CsInCl$_2$ in Cmcm
functional: WC
calculated direct gap E$_g$,dir: 1.956 eV